Crystal & Case & Functional & Remark & Result \\
\hline
a-InGaZnO$_{4}$ & Zn atom (bonded to 3 O; to 4 O without the defect; 3.75 Å from the defect) at interstitial H (charge -1; as H on metal; nearest metals In at 1.8 Å, In at 2.2 Å, Zn at 2.4 Å, Ga at 3.1 Å and Ga at 3.3 Å) & LAK on r²SCAN geometries & such values missed their lab check; a learned potential made the glass; usually not the lowest form at this charge; includes a lasting rearrangement of the glass & ⁶⁷Zn NQCC (C_Q) 56.8 MHz \\
amorphous indium zinc oxide with an atomic In:Zn ratio of 1:5 & Zn atom (bonded to 4 O at 1.95 to 2.03 Å) (the lower in coupling of 2 such), melt-quench model no. 4, without defects & LAK on r²SCAN geometries & such values missed their lab check; a learned potential made the glass & ⁶⁷Zn NQCC (C_Q) -10.3 MHz \\
amorphous gallium zinc oxide with an atomic Ga:Zn ratio of 2:1 & Zn atom (bonded to 4 O; 3.49 Å from the defect) at interstitial H (charge -1; as H on metal; nearest metals Zn at 1.7 Å, Zn at 1.7 Å, Ga at 2.5 Å, Ga at 3.1 Å and Ga at 3.3 Å) & HSE06 on r²SCAN geometries & such values missed their lab check; a learned potential made the glass; usually not the lowest form at this charge; includes a lasting rearrangement of the glass; the sign means little, as η is near 1 & ⁶⁷Zn NQCC (C_Q) -14.4 MHz \\
amorphous In-Zn oxide (In:Zn = 1:3) & Zn atom (bonded to 4 O; 3.48 Å from the defect) at an O vacancy with one H 4.1 Å away (charge -1; as H on metal; the missing O was bonded to 1 In and 3 Zn; the metals nearest to the vacant site are In at 1.4 Å, Zn at 1.8 Å, Zn at 2.1 Å, Zn at 2.7 Å and Zn at 3.3 Å) & HSE06 on r²SCAN geometries & such values missed their lab check; a learned potential made the glass; it may ionize in a larger cell; metals trap two of the electrons, and in HSE06 such forms are almost never as stable as charge +1; the sign means little, as η is near 1 & ⁶⁷Zn NQCC (C_Q) -29.1 MHz \\
amorphous gallium zinc oxide with an atomic Ga:Zn ratio of 1:5 & Zn atom (with a share of the trapped electrons; neighbours O at 1.93 and 1.96 Å; H at 2.05 Å; nearest metal Zn at 2.35 Å; 1.82 Å from the defect) at an O vacancy with one H 2.6 Å away (charge -1; as H on metal; the missing O was bonded to 1 Ga and 2 Zn; the metals nearest to the vacant site are Zn at 1.4 Å, Zn at 1.5 Å, Zn at 1.8 Å, Ga at 2.5 Å and Zn at 2.9 Å) & LAK on r²SCAN geometries & such values missed their lab check; a learned potential made the glass; it may ionize in a larger cell; metals trap two of the electrons, and in HSE06 such forms are almost never as stable as charge +1 & ⁶⁷Zn NQCC (C_Q) 30.7 MHz; electric field gradient asymmetry parameter 0.45 \\
amorphous Ga-Zn oxide (Ga:Zn = 1:1) & Zn atom (bonded to 4 O; 3.83 Å from the defect) at an O vacancy (charge 0; the missing O was bonded to 1 Ga and 3 Zn; nearest metals Zn at 1.4 Å, Zn at 1.8 Å, Zn at 2.1 Å, Ga at 2.2 Å and Ga at 3.5 Å) & LAK on r²SCAN geometries & such values missed their lab check; a learned potential made the glass & ⁶⁷Zn NQCC (C_Q) -24.3 MHz \\
amorphous indium zinc oxide with an atomic In:Zn ratio of 1:2 & Zn atom (bonded to 5 O; 3.14 Å from the defect) at an O vacancy (charge 0; the missing O was bonded to 2 In and 2 Zn; nearest metals Zn at 1.5 Å, Zn at 1.6 Å, In at 2.3 Å, In at 2.6 Å and Zn at 2.9 Å) & r2SCAN meta-GGA & such values missed their lab check; a learned potential made the glass & ⁶⁷Zn NQCC (C_Q) 13.9 MHz; electric field gradient asymmetry parameter 0.26 \\
amorphous InGaZnO_x (In/Ga/Zn molar ratio 1/1/2) & Zn atom (with a share of the trapped electrons; neighbours O at 1.94, 2.05 and 2.23 Å; nearest metal In at 2.68 Å; 1.95 Å from the defect) at an O vacancy with one H 4.8 Å away (charge -1; as H on metal; the missing O was bonded to 1 In and 2 Zn; the metals nearest to the vacant site are In at 1.4 Å, Zn at 2.0 Å, Zn at 2.5 Å, Zn at 3.1 Å and Zn at 3.3 Å) & r2SCAN meta-GGA & such values missed their lab check; a learned potential made the glass; metals trap two of the electrons, and in HSE06 such forms are almost never as stable as charge +1 & ⁶⁷Zn NQCC (C_Q) 27.0 MHz; electric field gradient asymmetry parameter 0.71 \\
amorphous In-Ga-Zn oxide (In:Ga:Zn = 5:1:6) & Zn atom (bonded to 4 O; 2.80 Å from the defect) at interstitial H (charge -1; as a hydroxyl; nearest metals Zn at 2.6 Å, In at 2.7 Å, Ga at 2.8 Å, Zn at 2.8 Å and In at 2.8 Å) & r2SCAN meta-GGA & such values missed their lab check; a learned potential made the glass; it may ionize in a larger cell; metals trap two of the electrons, and in HSE06 such forms are almost never as stable as charge +1 & ⁶⁷Zn NQCC (C_Q) 44.9 MHz; electric field gradient asymmetry parameter 0.53 \\
amorphous indium zinc oxide with an atomic In:Zn ratio of 1:1 & Zn atom (with a share of the trapped electrons; neighbours O at 1.98, 2.01 and 2.03 Å; nearest metal In at 2.61 Å; 2.52 Å from the defect) at interstitial H (charge -1; as a hydroxyl; nearest metals Zn at 2.3 Å, In at 2.5 Å, Zn at 2.5 Å, Zn at 2.7 Å and In at 3.0 Å) & HSE06 on r²SCAN geometries & such values missed their lab check; a learned potential made the glass; it may ionize in a larger cell; metals trap two of the electrons, and in HSE06 such forms are almost never as stable as charge +1; includes a lasting rearrangement of the glass & ⁶⁷Zn NQCC (C_Q) 13.5 MHz; electric field gradient asymmetry parameter 0.69 \\
amorphous InGaZnO_x (In/Ga/Zn molar ratio 1/3/6) & Zn atom (bonded to 4 O; 2.37 Å from the defect) at interstitial H (charge +1; as a hydroxyl; nearest metals Zn at 2.3 Å, Zn at 2.4 Å, Ga at 2.5 Å, Zn at 2.6 Å and Ga at 2.7 Å) & r2SCAN meta-GGA & such values missed their lab check; a learned potential made the glass & ⁶⁷Zn NQCC (C_Q) -17.0 MHz; electric field gradient asymmetry parameter 0.76 \\
amorphous indium zinc oxide with an atomic In:Zn ratio of 2:1 & Zn atom (bonded to 4 O; 3.79 Å from the defect) at an O vacancy holding two H (charge 0; as two H on metals; the missing O was bonded to 1 In and 2 Zn; nearest metals Zn at 2.0 Å, In at 2.1 Å, Zn at 2.3 Å, In at 3.4 Å and In at 3.4 Å) & HSE06 on r²SCAN geometries & such values missed their lab check; a learned potential made the glass; the sign means little, as η is near 1 & ⁶⁷Zn NQCC (C_Q) -13.7 MHz \\
amorphous In-Ga-Zn oxide (In:Ga:Zn = 3:2:1) & Zn atom (bonded to 3 O and 1 H; to 4 O without the defect; 1.69 Å from the defect) at interstitial H (charge -1; as H on metal; nearest metals Ga at 1.7 Å, Zn at 1.7 Å, Ga at 2.4 Å, In at 2.9 Å and In at 2.9 Å) & LAK on r²SCAN geometries & such values missed their lab check; a learned potential made the glass; usually not the lowest form at this charge; the sign means little, as η is near 1 & ⁶⁷Zn NQCC (C_Q) 32.3 MHz \\
amorphous indium zinc oxide with an atomic In:Zn ratio of 5:1 & Zn atom (bonded to 4 O; 2.10 Å from the defect) at an O vacancy (charge +2; the missing O was bonded to 2 In and 1 Zn; nearest metals Zn at 2.1 Å, In at 2.5 Å, In at 2.5 Å, Zn at 2.6 Å and In at 3.4 Å) & HSE06 on r²SCAN geometries & such values missed their lab check; a learned potential made the glass & ⁶⁷Zn NQCC (C_Q) 22.5 MHz \\
amorphous gallium zinc oxide with an atomic Ga:Zn ratio of 1:2 & Zn atom (bonded to 5 O; 3.38 Å from the defect) at an O vacancy (charge 0; the missing O was bonded to 1 Ga and 2 Zn; nearest metals Ga at 1.5 Å, Zn at 1.5 Å, Zn at 2.1 Å, Ga at 3.2 Å and Zn at 3.4 Å) & HSE06 on r²SCAN geometries & such values missed their lab check; a learned potential made the glass & ⁶⁷Zn NQCC (C_Q) -24.1 MHz \\
amorphous InGaZnO_x (In/Ga/Zn molar ratio 2/1/3) & Zn atom (neighbours O at 1.84, 1.85 and 1.96 Å; nearest metal In at 3.03 Å; 2.2 Å from the defect) at an O vacancy (charge +2; the missing O was bonded to 1 Ga and 3 Zn; nearest metals Zn at 2.2 Å, Ga at 2.2 Å, Zn at 2.2 Å, Zn at 2.6 Å and Ga at 3.2 Å) & LAK on r²SCAN geometries & such values missed their lab check; a learned potential made the glass; includes a lasting rearrangement of the glass & ⁶⁷Zn NQCC (C_Q) 59.2 MHz; electric field gradient asymmetry parameter 0.40 \\